Computed values

With r2SCAN ΔSCF on r2SCAN+rVV10 geometries, we obtain for an N atom (in C12H34N4Zr; bonded to 2 C and Zr; one of 2 alike) of reacted Zr(NEtMe)4 (turned into C12H34N4Zr (with H2 from the slab, on O)) on OH-terminated α-cristobalite SiO2(101) bearing 4.9 single Si–OH groups per square nanometer (coverage 0.61 × 10¹⁴ cm⁻²) (remark: not checked against measurements; other products may be lower) a N 1s BE shift (ref. N bonded to 2 C and Zr in TEMAZ gas) of 1.00 eV, an initial-state part of the N 1s shift (relative to N bonded to 2 C and Zr in gaseous Zr(NEtMe)4) of 1.58 eV and a final-state (screening) part of the N 1s shift (relative to N bonded to 2 C and Zr in gaseous Zr(NEtMe)4) of -0.58 eV.
Calculations on a vacancy of N in β-Si3N4 (P63/m) (charge -1, on the N site with 3 Si at 1.73 to 1.74 Å, atom: N with 3 Si at 1.68 to 1.73 Å, 3.1 Å from the defect) with PBEsol ΔSCF on r2SCAN geometries (remark: such values missed their lab check) yield a N 1s core-level shift relative to the same site in the perfect crystal of -1.03 eV and a ΔEB(N 1s) relative to the perfect-crystal N site average of -0.94 eV.